First-principles data

LDA+U predicts that Eu2MnH6 [P-3m1] (lattice fixed to that of Eu2MgH6) has a density of states within about 0.2 eV of the Fermi energy of 0.421 states/eV per atom, a DOS spin polarization near EF of -97.06 % and a maximum local spin moment of 6.727 μB.
OFR2 gives Ir3Te4 [R-3m] a density of states within about 0.2 eV of the Fermi energy of 0.909 states/eV per atom.
HLE17 predicts that Fe2RuAl3 [P4/mmm] has a density of states within about 0.2 eV of the Fermi energy of 0.626 states/eV per atom, a DOS spin polarization near EF of -53.47 % and a maximum local spin moment of 2.228 μB.
WC gives VPd3 [Pm-3m] (+1.5% uniaxial strain along [001]) a density of states within about 0.2 eV of the Fermi energy of 1.213 states/eV per atom, a DOS spin polarization near EF of 87.59 % and a maximum local spin moment of 1.320 μB.